Simulation summary

Within ωB97X-D3(BJ), the gas-phase ligand exchange Cu(dmap)2 + AlH3 → CuH(dmap) + AlH2(dmap) (dmap: 1-dimethylamino-2-propoxide) is found to have a Cu–H internuclear separation for the new bond in the first-listed product of 1.52 Å, a Mayer bond order between the newly bonded Cu and H atoms in the first product of 0.94, a charge on Cu in the first product from Hirshfeld population analysis of 0.47 e, a length of the newly formed Al–O bond in the second product of 1.75 Å, a BO_Mayer(Al–O) of the new bond in product 2 of 1.46 and a Hirshfeld atomic charge of Al in the second reaction product of 0.37 e.
the gas-phase ligand exchange Cu(Me-amd) + Si2H6 → CuH + CH3NC(CH3)N(CH3)SiH2SiH3 (Me-amd: N,N'-dimethylacetamidinate) was studied in ωB97X-D3(BJ), where its Cu–H internuclear separation for the new bond in the first-listed product equals 1.49 Å, its Mayer bond order between the newly bonded Cu and H atoms in the first product equals 1.02, its charge on Cu in the first product from Hirshfeld population analysis equals 0.20 e, its length of the newly formed Si–N bond in the second product equals 1.77 Å, its BO_Mayer(Si–N) of the new bond in product 2 equals 1.12 and its Hirshfeld partial charge on Si at the reaction center of the second product equals 0.25 e.